With r2SCAN meta-GGA, we obtain for the ReGaSi(110) surface in #43 a surface formation energy of 1.98 J m⁻².